Q: What does transition-state theory with Eckart tunneling on ωB97M-V//ωB97X-D3(BJ) give for the gas-phase reaction Hf(MeCp)2(CH3)2 + HOSiH2OSiH2OH → Hf(OSiH2OSiH2OH)(MeCp)(CH3)2 + MeCpH (second reactant: a molecular model of a pair of neighbouring silanols; surface modeled: silica; MeCpH: 1-methylcyclopentadiene) (remark: not checked against measurements; a proton relay through the neighboring OH wasn't searched, and can be far lower; another of the model's groups binds in the highest saddle, which may lie too low; part of the path wasn't followed, so the barrier may be higher)?
A: The log10 k_HPL at 100 °C (k in cm³/molecule/s) is -24.3, the log10 k_HPL at 200 °C (k in cm³/molecule/s) is -22.8, the log10 k_HPL at 300 °C (k in cm³/molecule/s) is -21.9 and the log10 k_HPL at 400 °C (k in cm³/molecule/s) is -21.1.

Task: estimate the transition-state theory with Eckart tunneling on PBE0-D3(BJ)//ωB97X-D3(BJ) result for gas-phase abstraction from TaF5 by atomic hydrogen to form TaF4 and HF (remark: not checked against measurements; strong spin-orbit coupling is left out).
Answer: log10 k_HPL at 100 °C (k in cm³/molecule/s) -19.5, log10 k_HPL at 200 °C (k in cm³/molecule/s) -17.6, log10 k_HPL at 300 °C (k in cm³/molecule/s) -16.3 and log10 k_HPL at 400 °C (k in cm³/molecule/s) -15.4

Task: estimate the transition-state theory with Eckart tunneling on ωB97M-V//ωB97X-D3(BJ) result for the gas-phase ligand exchange SiH2Cl2 + AlH3 → SiH3Cl + AlH2Cl (remark: not checked against measurements; overstated, as the saddle lies below the reactants).
Answer: log10 k_HPL at 100 °C (k in cm³/molecule/s) -14.1, log10 k_HPL at 200 °C (k in cm³/molecule/s) -13.9, log10 k_HPL at 300 °C (k in cm³/molecule/s) -13.8 and log10 k_HPL at 400 °C (k in cm³/molecule/s) -13.6

Task: estimate the transition-state theory with Eckart tunneling on PW6B95-D3(BJ)//ωB97X-D3(BJ) result for the gas-phase protolysis Al(C2H5)3 + HCl → Al(C2H5)2Cl + C2H6 (remark: the same calculation in ωB97M-V missed its lab check on rates; overstated, as the saddle lies below the reactants).
Answer: log10 k_HPL at 100 °C (k in cm³/molecule/s) -12.2, log10 k_HPL at 200 °C (k in cm³/molecule/s) -12.4, log10 k_HPL at 300 °C (k in cm³/molecule/s) -12.5 and log10 k_HPL at 400 °C (k in cm³/molecule/s) -12.5

Q: What does transition-state theory with Eckart tunneling on r2SCAN-D4//ωB97X-D3(BJ) (ωB97X-V for some structures) give for the gas-phase reaction Ru(C6H6) + Si(OH)(NH2)3 → RuH(OSi(NH2)3)(C6H6) (second reactant: a molecular model of a silanol on nitride; surface modeled: silicon nitride) (remark: not checked against measurements; another of the model's groups binds in the highest saddle, which may lie too low; needs a change of spin, so may be far slower; overstated, as the saddle lies below the reactants)?
A: The log10 of the HPL rate coefficient (cm³ molecule⁻¹ s⁻¹) on the singlet PES at 100 °C is -9.5, the log10 of the HPL rate coefficient (cm³ molecule⁻¹ s⁻¹) on the singlet PES at 200 °C is -9.5, the log10 of the HPL rate coefficient (cm³ molecule⁻¹ s⁻¹) on the singlet PES at 300 °C is -9.5 and the log10 of the HPL rate coefficient (cm³ molecule⁻¹ s⁻¹) on the singlet PES at 400 °C is -9.5.

Q: What does transition-state theory with Eckart tunneling on PBE0-D3(BJ)//ωB97X-D3(BJ) give for the gas-phase protolysis Mo(CH2CHCH2)Cp(CO)2 + N2H4 → Mo(CH2CHCH2)(NH2NH)(CO)2 + CpH (remark: the same calculation in ωB97M-V missed its lab check on rates)?
A: The log10 k_HPL at 100 °C (k in cm³/molecule/s) is -33.5, the log10 k_HPL at 200 °C (k in cm³/molecule/s) is -29.5, the log10 k_HPL at 300 °C (k in cm³/molecule/s) is -26.9 and the log10 k_HPL at 400 °C (k in cm³/molecule/s) is -25.0.

Q: What does transition-state theory with Eckart tunneling on PBE0-D3(BJ)//ωB97X-D3(BJ) give for the ligand-exchange pathway from SiH2I2 + Al(CH3)3 to SiH2ICH3 + Al(CH3)2I in the gas phase (remark: not checked against measurements)?
A: The log10 k_HPL at 100 °C (k in cm³/molecule/s) is -23.8, the log10 k_HPL at 200 °C (k in cm³/molecule/s) is -22.0, the log10 k_HPL at 300 °C (k in cm³/molecule/s) is -20.7 and the log10 k_HPL at 400 °C (k in cm³/molecule/s) is -19.8.

Q: What does transition-state theory with Eckart tunneling on r2SCAN-D4//ωB97X-D3(BJ) give for the gas-phase abstraction Ru(PhEt)(chd) + H → Ru(cyclo[C(CHCH3)CHCHCHCHCH])(chd) + H2 (PhEt: ethylbenzene, chd: 1,3-cyclohexadiene) (remark: not checked against measurements)?
A: The log10 k_HPL at 100 °C (k in cm³/molecule/s) is -10.8, the log10 k_HPL at 200 °C (k in cm³/molecule/s) is -10.8, the log10 k_HPL at 300 °C (k in cm³/molecule/s) is -10.7 and the log10 k_HPL at 400 °C (k in cm³/molecule/s) is -10.7.

Task: estimate the transition-state theory with Eckart tunneling on r2SCAN-D4//ωB97X-D3(BJ) result for the gas-phase abstraction Ru(dmbd)(CO)3 + H → Ru(CH3C(CH2)C(CH2)CH2)(CO)3 + H2 (dmbd: 2,3-dimethylbutadiene) (remark: not checked against measurements).
Answer: log10 k_HPL at 100 °C (k in cm³/molecule/s) -11.4, log10 k_HPL at 200 °C (k in cm³/molecule/s) -11.2, log10 k_HPL at 300 °C (k in cm³/molecule/s) -11.1 and log10 k_HPL at 400 °C (k in cm³/molecule/s) -11.0

Q: What does transition-state theory with Eckart tunneling on PBE0-D3(BJ)//ωB97X-D3(BJ) give for the gas-phase ligand exchange Ir(hfac)(CO)2 + AlH3 → IrH(CO)2 + AlH2(hfac) (hfac: hexafluoroacetylacetonate) (remark: not checked against measurements; overstated, as the saddle lies below the reactants; the pair may be trapped as a complex)?
A: The log10 k_HPL at 100 °C (k in cm³/molecule/s) is -10.5, the log10 k_HPL at 200 °C (k in cm³/molecule/s) is -11.1, the log10 k_HPL at 300 °C (k in cm³/molecule/s) is -11.4 and the log10 k_HPL at 400 °C (k in cm³/molecule/s) is -11.7.

Q: What does transition-state theory with Eckart tunneling on r2SCAN-D4//ωB97X-D3(BJ) give for the ligand-exchange pathway from WCl6 + AlI3 to WCl5I + AlClI2 in the gas phase (remark: not checked against measurements)?
A: The log10 k_HPL at 100 °C (k in cm³/molecule/s) is -19.1, the log10 k_HPL at 200 °C (k in cm³/molecule/s) is -18.3, the log10 k_HPL at 300 °C (k in cm³/molecule/s) is -17.8 and the log10 k_HPL at 400 °C (k in cm³/molecule/s) is -17.4.

Task: estimate the transition-state theory with Eckart tunneling on PW6B95-D3(BJ)//ωB97X-D3(BJ) result for the gas-phase reaction Si(CH3)3(NHSi(CH3)3) + cyclo[OSiH2OSiH2] → Si(CH3)3(NHSiH2OSiH2OSi(CH3)3) (second reactant: a molecular model of a siloxane ring of two Si; surface modeled: silica) (remark: not checked against measurements).
Answer: log10 k_HPL at 100 °C (k in cm³/molecule/s) -21.9, log10 k_HPL at 200 °C (k in cm³/molecule/s) -20.8, log10 k_HPL at 300 °C (k in cm³/molecule/s) -20.1 and log10 k_HPL at 400 °C (k in cm³/molecule/s) -19.5

Q: What does transition-state theory with Eckart tunneling on PW6B95-D3(BJ)//ωB97X-D3(BJ) give for the gas-phase addition MoO2(acac)2 + H2 → MoH(O)(acac)2(OH) (acac: acetylacetonate) (remark: not checked against measurements; may be far slower at low pressure)?
A: The log10 k_HPL at 100 °C (k in cm³/molecule/s) is -41.6, the log10 k_HPL at 200 °C (k in cm³/molecule/s) is -35.7, the log10 k_HPL at 300 °C (k in cm³/molecule/s) is -31.7 and the log10 k_HPL at 400 °C (k in cm³/molecule/s) is -28.9.

Task: estimate the transition-state theory with Eckart tunneling on r2SCAN-D4//ωB97X-D3(BJ) result for the gas-phase reaction Al(CH3CH(CH3)O)(CH3)2 + Si(OH)(NH2)3 → Al(CH3CH(CH3)O)(OSi(NH2)3)(CH3) + CH4 (second reactant: a molecular model of a silanol on nitride; surface modeled: silicon nitride) (remark: not checked against measurements; overstated, as the saddle lies below the reactants).
Answer: log10 k_HPL at 100 °C (k in cm³/molecule/s) -10.8, log10 k_HPL at 200 °C (k in cm³/molecule/s) -12.1, log10 k_HPL at 300 °C (k in cm³/molecule/s) -13.0 and log10 k_HPL at 400 °C (k in cm³/molecule/s) -13.6

Q: What does transition-state theory with Eckart tunneling on ωB97M-V//ωB97X-D3(BJ) give for the bimolecular gas-phase addition step SiH4 + MoO2Cl2 → MoH(O)(SiH3O)Cl2 (remark: not checked against measurements; may be far slower at low pressure)?
A: The log10 k_HPL at 100 °C (k in cm³/molecule/s) is -26.1, the log10 k_HPL at 200 °C (k in cm³/molecule/s) is -23.4, the log10 k_HPL at 300 °C (k in cm³/molecule/s) is -21.6 and the log10 k_HPL at 400 °C (k in cm³/molecule/s) is -20.3.

Task: estimate the transition-state theory with Eckart tunneling on PW6B95-D3(BJ)//ωB97X-D3(BJ) result for the ligand-exchange pathway from PtCl2(CO)2 + BH3 to PtHCl(CO)2 + BH2Cl in the gas phase (remark: not checked against measurements; overstated, as the saddle lies below the reactants).
Answer: log10 k_HPL at 100 °C (k in cm³/molecule/s) -11.2, log10 k_HPL at 200 °C (k in cm³/molecule/s) -11.6, log10 k_HPL at 300 °C (k in cm³/molecule/s) -11.9 and log10 k_HPL at 400 °C (k in cm³/molecule/s) -12.1

Task: estimate the transition-state theory with Eckart tunneling on PBE0-D3(BJ)//ωB97X-D3(BJ) result for the gas-phase ligand exchange Ti(CH3)Cl3 + Si2H6 → TiHCl3 + CH3SiH2SiH3 (remark: not checked against measurements).
Answer: log10 k_HPL at 100 °C (k in cm³/molecule/s) -29.5, log10 k_HPL at 200 °C (k in cm³/molecule/s) -26.5, log10 k_HPL at 300 °C (k in cm³/molecule/s) -24.6 and log10 k_HPL at 400 °C (k in cm³/molecule/s) -23.2

Q: What does transition-state theory with Eckart tunneling on ωB97M-V//ωB97X-D3(BJ) give for the bimolecular gas-phase addition step H2 + RuOF4 → RuH(OH)F4 (remark: not checked against measurements; spin-contaminated; needs a change of spin, so may be far slower; may be far slower at low pressure; a path in another spin may be far faster)?
A: The log10 of the HPL rate coefficient (cm³ molecule⁻¹ s⁻¹) on the singlet PES at 100 °C is -40.7, the log10 of the HPL rate coefficient (cm³ molecule⁻¹ s⁻¹) on the singlet PES at 200 °C is -34.9, the log10 of the HPL rate coefficient (cm³ molecule⁻¹ s⁻¹) on the singlet PES at 300 °C is -31.0 and the log10 of the HPL rate coefficient (cm³ molecule⁻¹ s⁻¹) on the singlet PES at 400 °C is -28.1.

Task: estimate the transition-state theory with Eckart tunneling on r2SCAN-D4//ωB97X-D3(BJ) result for the gas-phase ligand exchange NiCp2 + Al(CH3)3 → Ni(CH3)Cp + Al(CH3)2Cp (remark: not checked against measurements; one step's saddle wasn't found in DFT).
Answer: log10 k_HPL at 100 °C (k in cm³/molecule/s) -23.9, log10 k_HPL at 200 °C (k in cm³/molecule/s) -20.4, log10 k_HPL at 300 °C (k in cm³/molecule/s) -18.3 and log10 k_HPL at 400 °C (k in cm³/molecule/s) -17.2

Task: estimate the transition-state theory with Eckart tunneling on r2SCAN-D4//ωB97X-D3(BJ) result for the gas-phase reaction Ru(chd)(CO)2 + cyclo[NHSiH2NHSiH2] → RuH(cyclo[NSiH2NHSiH2])(chd)(CO)2 (second reactant: a molecular model of a silazane ring of two Si; surface modeled: silicon nitride; chd: 1,3-cyclohexadiene) (remark: not checked against measurements; the pair has a much lower bound form, so the molecule may stay on the site instead; a structure keeps a stray imaginary mode).
Answer: log10 k_HPL at 100 °C (k in cm³/molecule/s) -24.1, log10 k_HPL at 200 °C (k in cm³/molecule/s) -22.3, log10 k_HPL at 300 °C (k in cm³/molecule/s) -21.1 and log10 k_HPL at 400 °C (k in cm³/molecule/s) -20.2

Task: estimate the transition-state theory with Eckart tunneling on PBE0-D3(BJ)//ωB97X-D3(BJ) result for the gas-phase oxidative addition of HCl to IrH(CO)3 to form IrH2Cl(CO)3 (remark: the same calculation in ωB97M-V missed its lab check on rates; may be far slower at low pressure).
Answer: log10 k_HPL at 100 °C (k in cm³/molecule/s) -17.9, log10 k_HPL at 200 °C (k in cm³/molecule/s) -16.9, log10 k_HPL at 300 °C (k in cm³/molecule/s) -16.3 and log10 k_HPL at 400 °C (k in cm³/molecule/s) -15.8

Task: estimate the transition-state theory with Eckart tunneling on ωB97M-V//ωB97X-D3(BJ) result for the ligand-exchange pathway from TiI4 + BCl3 to TiClI3 + BCl2I in the gas phase (remark: not checked against measurements).
Answer: log10 k_HPL at 100 °C (k in cm³/molecule/s) -22.0, log10 k_HPL at 200 °C (k in cm³/molecule/s) -20.4, log10 k_HPL at 300 °C (k in cm³/molecule/s) -19.2 and log10 k_HPL at 400 °C (k in cm³/molecule/s) -18.4

Task: estimate the transition-state theory with Eckart tunneling on CCSD(T)//ωB97X-D3(BJ) result for the gas-phase protolysis TiI4 + N2H4 → Ti(NH2NH)I3 + HI (remark: the same calculation in ωB97M-V missed its lab check on rates; overstated, as the saddle lies below the reactants; its basis overbinds saddles with such heavy atoms, so the barrier is probably too low).
Answer: log10 k_HPL at 100 °C (k in cm³/molecule/s) -12.8, log10 k_HPL at 200 °C (k in cm³/molecule/s) -13.2, log10 k_HPL at 300 °C (k in cm³/molecule/s) -13.3 and log10 k_HPL at 400 °C (k in cm³/molecule/s) -13.5

Task: estimate the transition-state theory with Eckart tunneling on r2SCAN-D4//ωB97X-D3(BJ) result for the gas-phase reaction WCl5 + Si(OCH3)(OSiH3)3 → W(OSi(OSiH3)3)Cl4 + CH3Cl (second reactant: a molecular model of a methoxy group; surface modeled: silica) (remark: not checked against measurements; strong spin-orbit coupling is left out).
Answer: log10 k_HPL at 100 °C (k in cm³/molecule/s) -21.3, log10 k_HPL at 200 °C (k in cm³/molecule/s) -20.2, log10 k_HPL at 300 °C (k in cm³/molecule/s) -19.4 and log10 k_HPL at 400 °C (k in cm³/molecule/s) -18.8

Q: What does transition-state theory with Eckart tunneling on ωB97M-V//ωB97X-D3(BJ) give for the gas-phase reaction Hf(MeCp)2(CH3)2 + Si(OH)2(OSiH3)2 → Hf(OSi(OH)(OSiH3)2)(MeCp)(CH3)2 + MeCpH (second reactant: a molecular model of a geminal silanol; surface modeled: silica; MeCpH: 1-methylcyclopentadiene) (remark: not checked against measurements; part of the path wasn't followed, so the barrier may be higher)?
A: The log10 k_HPL at 100 °C (k in cm³/molecule/s) is -23.7, the log10 k_HPL at 200 °C (k in cm³/molecule/s) is -22.5, the log10 k_HPL at 300 °C (k in cm³/molecule/s) is -21.6 and the log10 k_HPL at 400 °C (k in cm³/molecule/s) is -21.0.

Q: What does transition-state theory with Eckart tunneling on PW6B95-D3(BJ)//ωB97X-D3(BJ) give for the ligand-exchange pathway from SiH2Cl2 + SiH3N(CH3)2 to SiHCl2N(CH3)2 + SiH4 in the gas phase (remark: not checked against measurements; part of the path wasn't followed, so the barrier may be higher)?
A: The log10 k_HPL at 100 °C (k in cm³/molecule/s) is -25.5, the log10 k_HPL at 200 °C (k in cm³/molecule/s) is -23.5, the log10 k_HPL at 300 °C (k in cm³/molecule/s) is -22.1 and the log10 k_HPL at 400 °C (k in cm³/molecule/s) is -21.1.

Q: What does transition-state theory with Eckart tunneling on PW6B95-D3(BJ)//ωB97X-D3(BJ) give for the gas-phase abstraction Ir(acac)(cod) + H → Ir(cyclo[CH2CH2CHCHCH2CHCHCH])(acac) + H2 (acac: acetylacetonate, cod: 1,5-cyclooctadiene) (remark: not checked against measurements)?
A: The log10 k_HPL at 100 °C (k in cm³/molecule/s) is -11.6, the log10 k_HPL at 200 °C (k in cm³/molecule/s) is -11.4, the log10 k_HPL at 300 °C (k in cm³/molecule/s) is -11.2 and the log10 k_HPL at 400 °C (k in cm³/molecule/s) is -11.1.

Q: What does transition-state theory with Eckart tunneling on CCSD(T)//ωB97X-D3(BJ) give for the gas-phase silylation ZnCl2 + SiH4 → Zn(SiH3)Cl + HCl (remark: not checked against measurements; its basis overbinds saddles with such heavy atoms, so the barrier is probably too low)?
A: The log10 k_HPL at 100 °C (k in cm³/molecule/s) is -33.6, the log10 k_HPL at 200 °C (k in cm³/molecule/s) is -28.9, the log10 k_HPL at 300 °C (k in cm³/molecule/s) is -25.8 and the log10 k_HPL at 400 °C (k in cm³/molecule/s) is -23.6.

Task: estimate the transition-state theory with Eckart tunneling on PBE0-D3(BJ)//ωB97X-D3(BJ) result for the gas-phase oxidative addition of Si2H6 to Pt(PF3)3 to form Pt(SiH3)2(PF3)3 (remark: the same calculation in ωB97M-V missed its lab check on rates; may be far slower at low pressure).
Answer: log10 k_HPL at 100 °C (k in cm³/molecule/s) -16.0, log10 k_HPL at 200 °C (k in cm³/molecule/s) -15.7, log10 k_HPL at 300 °C (k in cm³/molecule/s) -15.5 and log10 k_HPL at 400 °C (k in cm³/molecule/s) -15.3

Task: estimate the transition-state theory with Eckart tunneling on PBE0-D3(BJ)//ωB97X-D3(BJ) result for the ligand-exchange pathway from SiHCl3 + TiCl4 to SiCl4 + TiHCl3 in the gas phase (remark: not checked against measurements).
Answer: log10 k_HPL at 100 °C (k in cm³/molecule/s) -30.8, log10 k_HPL at 200 °C (k in cm³/molecule/s) -27.4, log10 k_HPL at 300 °C (k in cm³/molecule/s) -25.2 and log10 k_HPL at 400 °C (k in cm³/molecule/s) -23.6

Q: What does transition-state theory with Eckart tunneling on PBE0-D3(BJ)//ωB97X-D3(BJ) give for the reaction ScCl3(g) + Si2H6(g) → Sc(SiH3)Cl2(g) + SiH3Cl(g) (remark: not checked against measurements)?
A: The log10 k_HPL at 100 °C (k in cm³/molecule/s) is -27.2, the log10 k_HPL at 200 °C (k in cm³/molecule/s) is -23.9, the log10 k_HPL at 300 °C (k in cm³/molecule/s) is -22.1 and the log10 k_HPL at 400 °C (k in cm³/molecule/s) is -20.9.

Q: What does transition-state theory with Eckart tunneling on PBE0-D3(BJ)//ωB97X-D3(BJ) give for the reaction RhCl(CO)2(g) + SiH2Cl2(g) → Rh(SiHCl2)(CO)2(g) + HCl(g) (remark: not checked against measurements; a lower saddle may exist)?
A: The log10 k_HPL at 100 °C (k in cm³/molecule/s) is -14.0, the log10 k_HPL at 200 °C (k in cm³/molecule/s) is -14.1, the log10 k_HPL at 300 °C (k in cm³/molecule/s) is -14.2 and the log10 k_HPL at 400 °C (k in cm³/molecule/s) is -14.2.